| Formula | Symmetry | System | Functional | Remark | Result |
|---|---|---|---|---|---|
| aqueous [Al(C4H4O4)(H2O)5]⁺ | - | octahedral, singlet, ligand bound by 1 carboxyl O; ligand, in any protonation state: succinate | B3LYP-D4/C-PCM with no outer waters | - | r(O–H) for the most positive H 0.972 Å; ZPE 555.2 kJ mol⁻¹; Al coordination number 6 |
| O-site Cl dopant in a-Ga2O3 | - | for EF at the conduction band minimum and ½Cl2 and ½O2 reservoirs, at the oxygen site formerly bound to gallium at 1.79, 1.86 and 1.98 Å | r2SCAN | a learned potential made the glass; not checked against measurements; one site in one model | energy required to form the defect in charge state +1 3.38 eV |
| amorphous InGaZnO4 | - | In atom (bonded to 5 O at 2.09 to 2.25 Å), defect-free, quenched sample 2 | HSE06 on r2SCAN geometries | such values missed their lab check, which had only other elements; a learned potential made the glass | ¹¹⁵In NMR quadrupolar coupling parameter C_Q 324 MHz |
| α-Al2O3 | R-3c | P on Al's site, charge -1, spin 1/2, about C3 symmetry, nucleus: O with 3 Al at 1.78 to 1.88 Å, 2.62 Å from the atom with the most spin, mean of 3 alike | PBEsol on HSE06 geometries | - | isotropic part of the ¹⁷O hyperfine tensor -17.1 MHz; ¹⁷O anisotropic hfi parameter (A∥ − a)/2 -4.64 MHz; eQV_zz/h at the ¹⁷O nucleus 2.74 MHz; ∫(ρ↑ − ρ↓) dV over the atom's Voronoi cell 0.033 electrons |
| WOI2⁻ formation by electron attachment to gas-phase WO2I2 with loss of a neutral oxygen atom | - | - | ωB97M-V//ωB97X-D3(BJ) | not checked against measurements | thermodynamic energy threshold E_thr at 0 K 4.57 eV |
| the aqueous cleavage of the B-N bond of B(OH)2-NHSiH3 (a cluster model of SiBN) by water | - | 3 further explicit waters, in pure water, an alternative to the lowest path found, associative path | r2SCAN-D4/SMD//B3LYP-D4 | this method missed its lab check | effective activation Gibbs energy at 25 °C (maximum rise above the lowest preceding minimum, reactants included) 70.1 kJ mol⁻¹ |
| gas-phase dissociation Si(OMe)3(O2CH)⁺ → Si(OMe)3⁺ + O2CH | - | - | ωB97M-V//ωB97X-D3(BJ) | not checked against measurements | 0 K dissociation energy 1.92 eV |
| the reaction SiHCl3* → SiHCl2* + Cl* on CoSi2(111) | - | - | non-spin-polarized r2SCAN+rVV10//rev-vdW-DF2 in VASP | the same calculation in rev-vdW-DF2 missed its lab check; these minima needn't be the lowest | ΔE‡_fwd relative to the local minimum adjoining the TS on the reactant side 0.986 eV; reverse reaction barrier, Eb,rev, from the minimum reached by downhill relaxation from the TS to the product side 1.484 eV |
| second transition state in the aqueous cleavage of the Si-O bond of Si(CH=CH2)(OH)2-OSiH3 (a cluster model of a low-k film or a silane's monolayer) by acid hydrolysis with H3O⁺ | - | 3 further explicit waters, etchant at 1 mol/L, associative path; at this point: Si-O breaks and H transfer | ωB97M-V/SMD//B3LYP-D4 | a structure keeps a stray imaginary mode | Wiberg bond index of the Si–O bond to the leaving group 0.30; q_IAO(central Si) 1.78 e; IAO-derived partial atomic charge on the O being displaced -0.85 e |
| beta-silicon nitride | - | complex formed by carbon replacing nitrogen and phosphorus replacing silicon, charge +1, spin 1/2, on the N site with 3 Si at a mean 1.73 Å, about Cs symmetry, nucleus: Si with 3 N at 1.72 to 1.73 Å and 1 C at 1.84 Å, 1.84 Å from the atom with the most spin, mean of 2 alike | HSE06 | the isotropic part lacks core polarization | isotropic part of the ²⁹Si hyperfine tensor 33.5 MHz; ²⁹Si anisotropic HFCC A_aniso (A∥ = A_iso + 2A_aniso) 0.93 MHz |
| lithium nickel silicide LiNi2Si | Fm-3m, cubic | (111) single crystal, transport along [10-1], fully diffuse surface scattering (p = 0) | r2SCAN + a Boltzmann size-effect model | not checked against measurements; its bulk resistivity comes from a calculation that missed its lab check | resistivity at 295 K for a film thickness of 5 nm 13.2 μΩ cm; resistivity at 295 K for a film thickness of 10 nm 9.89 μΩ cm; resistivity at 295 K for a film thickness of 20 nm 8.08 μΩ cm |
| Al5W intermetallic | P6_322, hexagonal | interstitial tungsten | r2SCAN | not checked against measurements; its lowest form is W on Al's site plus Al interstitial; a lower path may exist; may depend on the cell's size | pressure derivative of the migration enthalpy, ∂Hm/∂p, for hops along c 7.6 Å^3; effective attempt frequency from the Vineyard formula, c direction 8.9 THz; magnitude of the imaginary frequency at the saddle point along c 3.2 THz |